Simulation summary

crystal; symmetry; theory; net spin moment [μB per atom]
SbI3; Pnma; r2SCAN+rVV10; 0.00